Within PBEsol on HSE06 geometries, Al on C's site next to Be on C's site in C (Fd-3m) (charge 0, spin 1/2, about Cs symmetry, nucleus: C with 3 C at 1.50 to 1.53 Å and 1 Al at 1.87 Å, 2.78 Å from the atom with the most spin, mean of 2 alike) is found to have an isotropic ¹³C hyperfine coupling a of 13.7 MHz, an axial ¹³C hyperfine coupling b (A∥ = a + 2b) of 8.19 MHz and a net spin on the atom (in its Voronoi cell) of 0.069 electrons. A complex of vanadium replacing silicon and a carbon vacancy defect in 4H-SiC (P6_3mc, No. 186) (4H polytype, charge -2, spin 1/2, on the hexagonal site of C and the quasi-cubic site of Si, about Cs symmetry, nucleus: C with 3 Si at 1.84 to 1.85 Å and 1 V at 2.12 Å, 2.12 Å from the atom with the most spin, mean of 2 alike) was studied in DD-PBE0 on HSE06 geometries, where its isotropic ¹³C hyperfine coupling a equals -10.8 MHz, its axial ¹³C hyperfine coupling b (A∥ = a + 2b) equals 1.19 MHz and its net spin on the atom (in its Voronoi cell) equals 0.004 electrons.